DFT results

* Ag2AsBa2Sb(11-20) (P-6m2), 4.7-Å-thick slab: HISS electron affinity 2.4 eV
* TlHgCl3 (Pnma), (010) surface, 6.4 Å film: r2SCAN meta-GGA electron affinity 3.6 eV
* Cr4S8Sn(001) (F-43m), 10.0-Å-thick slab: HSE06 hybrid DFT electron affinity 5.3 eV
* PtTeCl2, neutral Pt vacancy in a sheet, 32-atom cell: WC (remark: doubtful) electron affinity 5.4 eV
* Al2InN3(100) (Imm2), 9.6-Å-thick slab: TPSS electron affinity 3.8 eV
* BiGaO3(001) (Pcca), 19.8-Å-thick slab: r²SCAN+SOC electron affinity 3.0 eV
* 2H-vanadium diselenide (P6_3/mmc), ultrathin sheet, number of layers: 1: DFT-LDA electron affinity 5.8 eV
* ordered MoSe0.5Te1.5 (P2/m), ultrathin sheet, 2-layer slab: rVV10 electron affinity 4.2 eV
* ordered CdS0.8Se0.2(11-20) (R-3m), 7.7-Å-thick slab: HSE06 hybrid DFT electron affinity 4.6 eV
* chalcopyrite zinc tin nitride(110) (I-42d), 6.7-Å-thick slab: DFT (PBEsol) electron affinity 4.8 eV
* IrPS3Se (C2/m), ultrathin sheet, number of layers: 1: r²SCAN+D3(BJ) electron affinity 4.2 eV
* arsenic dioxide (AsO2), oxygen-site selenium (site 1 of 3) in a sheet, 1 out of 16: HSE06 hybrid DFT (remark: doubtful) electron affinity 3.8 eV
* ordered GeS0.25Se0.75 (Cmc2_1), ultrathin sheet, number of layers: 1: HLE16 electron affinity 4.2 eV
* Ga2AlNP2 (I-4m2), (100) surface, 7.3 Å film: HISS electron affinity 3.9 eV
* Cs2TeCl4I2 (I4/mmm), (101) surface, 12.5 Å film: HISS+SOC electron affinity 3.6 eV
* LiSSb(100) (P2_1/m), 8.8-Å-thick slab: r²SCAN+D4 electron affinity 4.0 eV
* InSeTl, thin (100)-oriented layer, ca. 11 Å thick, in the ordered crystal's own setting, outermost Tl sites occupied by Ag: r2SCAN meta-GGA electron affinity 3.7 eV
* AsPtSb(001) (P2_13), 12.4-Å-thick slab: revTPSS electron affinity 4.7 eV
* FInS4Sb2, antimony-site arsenic (5-fold site) in a sheet, 1 out of 8: DFT-LDA (remark: doubtful) electron affinity 4.5 eV
* AsPSr2Zn(110) (Cmc2_1), 8.2-Å-thick slab: r2SCAN meta-GGA electron affinity 1.7 eV
* Ag3AsSe4(100) (Pmn2_1), 15.9-Å-thick slab: DFT-LDA electron affinity 4.8 eV
* In2O5Zn2(11-20) (R3m), 3.4-Å-thick slab: PBEsol+D3 electron affinity 4.6 eV
* MnN3Zn2(110) (Cmc2_1), 9.4-Å-thick slab: HSE06 hybrid DFT (remark: not the ground state; doubtful) electron affinity 4.1 eV
* ordered YAs0.2Sb0.8(100) (I4/mmm), 4.3-Å-thick slab: HSE06 hybrid DFT electron affinity 3.5 eV